Calculated properties

At the rVV10 level, COS in R3m (at 1.5 GPa) shows a conduction-band effective mass of 1.34 m0.

According to DFT (r2SCAN), Cd2Sn2SiO8 in C2/m, No. 12 (at a pressure of 2.5 GPa) has a conduction-band effective mass of 0.25 m0.

At the hybrid DFT (HSE06) level, monoclinic Ba2BiTaO6 shows a conduction-band effective mass of 0.48 m0.

When SiO2 (amorphous) is measured, the electron mass is 0.5 m_e (film, tunnelling effective mass, thermally grown thin oxide, Fowler-Nordheim tunnelling). At the LDA+U level, beta-tridymite silica in P6_3/mmc, No. 194 shows a conduction-band effective mass of 3.32 m0.